Crystal & Symmetry & Case & Theory & Remark & Result \\
\hline
bare CoSi2(111), ending in a Si-Co-Si trilayer & - & ordered monolayer of the thiol C6H6S (R-SH → RS* + ½ H2, R = phenyl), surface density 3.28 molecules per nm², 2 in each cell & rev-vdW-DF2 & this kind of calculation missed its lab check; such changes were mostly too negative & WF shift vs. uncoated substrate -1.47 eV \\
Pt substituted at the Ta position in non-crystalline Ta$_{50}$C$_{25}$N$_{25}$ & - & unweighted average over sites & RPBE on r2SCAN geometries & not checked against measurements; a learned potential made the glass; some hops differ from the host atom's; sites were chosen for an easy hop of the host's atom & vacancy binding energy, E$_b$, with a neighbouring Ta vacancy (positive if attractive) -0.35 eV \\
ferroelectric orthorhombic HfO$_2$ & - & substitutional Sr on the Hf site adjacent to substitutional N on the O site, charge +2, at a 3-fold site of O, C1 symmetry, local vibrational mode: the highest of 2 & RPBE at r2SCAN's lattice & its lab check passed, but had no case like this & harm. freq. 1084 cm^-1 \\
4H-SiC(0001), with one OH on each top Si atom & - & ordered monolayer of the silanetriol C6H8O3Si (O-H* + R-Si(OH)3 → O-Si(OH)2R* + H2O, R = phenyl), surface density 4.88 molecules per nm², 2 in each cell & r2SCAN+rVV10 on rev-vdW-DF2 geometries & not checked against measurements; on the hexagonally stacked one of this polytype's two terraces; the silanes aren't cross-linked & grafting energy per molecule from the vapour onto the ungrafted surface (favourable when negative) 0.24 eV \\
rutile TiO$_2$ & #136 & substitutional Cr on the Ti site, net magnetization 0 μB (q = +2), 1 μB (q = +1) & HSE06 + one-dimensional multiphonon theory & a lower electronic state was found; depends on the cell's size; from an extrapolated curve; other routes probably dominate; such values missed their lab check badly, and real capture can be far faster & electron capture cross section by direct multiphonon emission at 300 K for the defect in charge state +2 2e-23 cm²; electron capture cross section by direct multiphonon emission at 150 K for the defect in charge state +2 3.2e-24 cm²; electron capture cross section by direct multiphonon emission at 450 K for the defect in charge state +2 1.7e-22 cm²; C$_n$ (300 K, direct multiphonon capture, defect charge q = +2 before capture) 2.5e-16 cm³/s; E$_σ$ for electron capture near 300 K, initial charge state q = +2 0.11 eV \\
vitreous Y$_2$Si$_2$O$_7$ & - & one H2 molecule, energetically preferred site in one glass model, centered 2.5 Å from the nearest atom of the unperturbed network, closest approach H–O at 2.17 Å & r2SCAN on r2SCAN+rVV10 geometries & not checked against measurements; a learned potential made the glass & incorporation energy E$_{inc}$ (free-gas reference, negative means bound) -0.09 eV \\
m-ZrO$_2$ & - & substitutional F on the O site adjacent to substitutional Cl on the O site, charge -1, spin 1/2, on the O site with 3 Zr at a mean 2.09 Å and the O site with 3 Zr at a mean 2.09 Å, about C1 symmetry, nucleus: Zr with 7 O at 2.06 to 2.26 Å, 3.19 Å from the atom with the most spin & hybrid DFT (HSE06) & hardly checked against measurements for such a metal; this charge is never the stable one; much of the isotropic part may be the PAW potential's error; the isotropic part is numerically unsure by about 3 MHz; the orbital term is left out, and may be large; the isotropic part lacks core polarization & ⁹¹Zr principal hyperfine coupling constant of smallest magnitude 12.6 MHz; ⁹¹Zr principal hyperfine coupling constant of intermediate magnitude 27.7 MHz; ⁹¹Zr principal hyperfine coupling constant of largest magnitude 32.4 MHz \\
amorphous InGaZnO_x (In/Ga/Zn molar ratio 2/1/3) & - & In atom (bonded to 5 O; to 6 O without the defect; 2.58 Å from the defect) at an O vacancy (charge 0; the missing O was bonded to 3 In and 1 Zn; nearest metals In at 1.7 Å, Zn at 1.9 Å, In at 2.5 Å, In at 2.6 Å and In at 3.2 Å) & DFT (r2SCAN) & such values missed their lab check, which had only other elements; a learned potential made the glass; includes a lasting rearrangement of the glass & ¹¹⁵In NQCC (C_Q) -170 MHz; electric-field-gradient (EFG) asymmetry η 0.49 \\
HfF4(100) & - & reaction Hf(dmae)3* + F* → Hf vacancy + HfF(dmae)3(g) (dmae = 2-dimethylaminoethoxide) at a top Hf atom (originally bonded to 6 F), 1.52 nm² cell & HSE06-D3(BJ)//r2SCAN+rVV10 & not checked against measurements; a state may be metastable & etch product desorption energy 4.06 eV \\
O on N's site with added H near the interface of Si3N4 on the polar faces of GaN & - & 6.0 Å into the GaN from interface 2, the N face, (000-1), of GaN against Si3N4 & DFT (r2SCAN) & one site in one model; this method missed its lab check & N–H interatomic distance, q = +2 1.010 Å; harmonic ν(N-H) at charge state +2 3550 cm^-1; anharmonically corrected N-H stretching frequency, q = +2 3408 cm^-1; harmonic ω(N-D) at charge state +2 2594 cm^-1; ν$_{anh}$(N-D), charge +2 2517 cm^-1 \\
OH-covered a-SiO$_2$ with 4.1 OH sites per nm² & - & reaction O-H* + O-Pd(hfac)* → (O)2Pd* + Hhfac (later ligand exchange; following O-H* + Pd(hfac)2 → O-Pd(hfac)* + Hhfac; the grafted Pd is bonded to one O and one OH of the surface), cell area 1.45 nm² & RPBE//r2SCAN+rVV10 & r2SCAN+rVV10 missed its lab check on barriers; may be largely strain; one patch of a glass that a learned potential made & highest minimum-to-saddle barrier 1.70 eV; E(TS) − E(adsorbed products) 0.12 eV \\
complex of one oxygen vacancy and 2 fluorine atoms near the interface of amorphous Al$_2$O$_3$ with the β-Ga$_2$O$_3$($\bar{2}$01) substrate & - & distance into β-Ga$_2$O$_3$ from interface 1: 1.1 Å & HISS & one site in one model; includes a wider rearrangement of the stack; involves a charge at which the stack's own anions bond to each other; the same calculation in HSE06 missed its lab check & Fermi-level position of the +2/0 charge-state crossover above the β-Ga$_2$O$_3$ VBM 2.83 eV \\
surface reaction SiH$_3$Cl_ad → SiH$_3$_ad + Cl_ad on Si-terminated MoSi$_2$(112) (tetragonal phase) in the presence of 6.5 coadsorbed Br per nm² & - & supercell area of 1.24 nm² & RPBE//rev-vdW-DF2 & the layer has a lower arrangement that the search missed; the barrier may be too high, as the path starts above the reactants' lowest state; the surface itself rearranges; the layer rearranges into a higher form than its reference, and a lower one may exist & E$_a$,app (from the gas-phase reactant) 3.05 eV; coverage-induced shift of the transition-state energy from its clean-surface value, both relative to the gas phase 2.39 eV \\
V_O–H pair near the monoclinic HfO$_2$(001)/amorphous SiO$_2$ heterointerface & - & 5.9 Å from interface 1, on the monoclinic HfO$_2$ side & DFT (r2SCAN) & one site in one model; includes a wider rearrangement of the stack; its depth differs with its charge; not checked against measurements & binding energy (positive if bound) relative to interstitial H 4.7 Å into the monoclinic HfO2 (Fermi level at the CBM of monoclinic HfO2) 0.67 eV \\
Ta2C & P-3m1 & dissolved Pt, rich limits set by the pure elements or spontaneous vacancies, ignoring other compounds & DFT (r2SCAN) & not checked against measurements; this route is in doubt & Ta-rich equilibrium activation enthalpy of interstitial diffusion, with its most stable site as the zero of energy 6.72 eV; C-rich equilibrium activation enthalpy of interstitial diffusion, with its most stable site as the zero of energy 7.81 eV \\
unpassivated (110) face of rutile-structured GeO$_2$ & - & ordered monolayer of the phosphonic acid C4H11O3P (R-PO(OH)2 → RPO3H* + H*, R = butyl, H* on a surface anion) & r2SCAN+rVV10 on rev-vdW-DF2 geometries & not checked against measurements; sensitive to the slab's thickness; a small difference, which magnifies errors; at one density or more, a proton has passed between the heads, so the equation gives their average form & energy change per molecule added on taking the packing density from 2.80 to 3.74 per nm² (negative if energy is released) -1.7 eV \\
oxygen vacancy with incorporated nitrogen near the interface between amorphous Al$_2$O$_3$ and the amorphous In$_3$GaZn$_2$O$_8$ beneath it & - & 2.6 Å into the a-In$_3$GaZn$_2$O$_8$ from interface 1 & TASK & one site in one model; shallow levels aren't counted; the defect moves or rebonds away from this site; includes a wider rearrangement of the stack; a more oxidized form may be more stable & stable charge state at the a-In$_3$GaZn$_2$O$_8$ VBM 5 e \\
hexagonal Ta$_2$AlC & #194 & B in an interstitial position, most stable site, B takes a site of C and pushes that atom out, B next to 6 Ta, host C displaced off the lattice sites, B taken from α-rhombohedral B & RPBE on rescaled r2SCAN geometries & not checked against measurements; the lowest interstitial has a host atom off its site, which may take a high barrier to reach; in the undisturbed crystal it would dissolve less, bind to vacancies more strongly and perhaps move faster & E$_{sol}$ (no ZPE) 0.96 eV \\
adsorbate-free Ru(0001) & - & band of the antisymmetric C-H stretch of CH2 bonded to C and three Ru (one mode per cell) at the reacting site before the step Et* → CH2=CH2* + H* (earlier: Et is adsorbed alone), 1.0 nm² surface cell & r2SCAN+rVV10 & not checked against measurements & I$_{IR}$ per cell (E ⊥ surface) 0.0 km/mol \\
water-induced W–O bond scission in aqueous WO$_2$(OH)-OWO$_2$OH (a molecular model of WO$_3$) & - & no further explicit waters, etchant at 1 mol/L, hydrolysis & PBE0-D3(BJ)/SMD//B3LYP-D4 & this method missed its lab check; includes the metal's uptake of water; the metal may hold too few waters; forms with a further bridge, which can be much lower, were left out & ΔG$_{RC}$ relative to isolated reactants (T = 25 °C) 2.0 kJ/mol; Gibbs free energy of activation for W–O bond cleavage at 25 °C relative to the separated reactants 25.8 kJ/mol; G(product complex) − G(separated reactants) at 25 °C 17.5 kJ/mol \\
bare zinc-blende ZnS(110) & - & C atom (bonded to 3 H and C) of intact adsorbed acetic acid, θ = 0.82 nm⁻² & PBEsol ΔSCF on r2SCAN+rVV10 geometries & not checked against measurements & C 1s core-level shift (CLS) from the line of C with bonds to 3 H and to C in gas-phase AcOH -0.50 eV \\
MoS$_2$ (2H polytype, P63/mmc) containing 7.7×10²⁰ Hf atoms per cm³ on 4.17% of its Mo lattice sites & - & ordered uncharged dopants in a bulk layered crystal, r2SCAN+rVV10-optimized lattice of the undoped material, spin-orbit effects ignored & TASK on r2SCAN+rVV10 geometries & not checked against measurements; the band edge that is followed isn't the host's outermost in this method; its carriers just fill a band of the ordered array, and might be free in a random alloy & theoretical change in the gap between the host-like VBM and CBM on doping -0.098 eV \\
the aqueous equilibrium [Fe(H2O)6]³⁺ + C6H15NO3 ⇌ [Fe(C6H15NO3)(H2O)5]³⁺ + H2O & - & ligand, in any protonation state: triethanolamine & PBE0-D3(BJ)/SMD//B3LYP-D4 with no outer waters & the same calculation in ωB97M-V/SMD missed its lab check; the method's mean absolute error on like measurements is 10.0 log units & common logarithm of the equilibrium binding constant at 25 °C 21.3 \\
gaseous AlH2(NH3) & - & name: amminedihydridoaluminium & binary-encounter-Bethe (BEB) theory on G0W0 levels//ωB97X-D3(BJ) & not checked against measurements & electron collisional ionisation rate coefficient in a Maxwellian plasma with kT_e = 2 eV 1.3e-15 m³/s; electron collisional ionisation rate coefficient in a Maxwellian plasma with kT_e = 3 eV 5.8e-15 m³/s; electron collisional ionisation rate coefficient in a Maxwellian plasma with kT_e = 5 eV 2.3e-14 m³/s; electron collisional ionisation rate coefficient in a Maxwellian plasma with kT_e = 10 eV 8.2e-14 m³/s \\